{"compound": "Bi1 F2 O4 Rb5", "space_group": "Amm2", "method": "r2SCAN+rVV10", "formation energy [eV atom⁻¹]": -1.89}